Q: What does PBEsol give for LaCoO2Se [Pmm2]?
A: The formation enthalpy is -1.87 eV atom⁻¹.

Task: estimate the PBEsol result for 4H-SiC [P63mc] (remark: doubtful: it includes the strain energy of another functional's geometry).
Answer: formation enthalpy -0.28 eV atom⁻¹
As measured, it has a formation enthalpy of -66.6 kJ/mol, or -0.345 eV/atom (4H).

Q: What does HSE06 give for a freestanding sheet of ordered MoSe0.5Te1.5?
A: The calculated energy band gap is 1.75 eV.

Q: What does PBE give for MgZn5O6 [Cm, No. 8] (under uniaxial strain of +2.4% in the [001] direction)?
A: The longest O bond length in the first coordination shell is 2.023 Å and the average transverse strain is -0.858 %.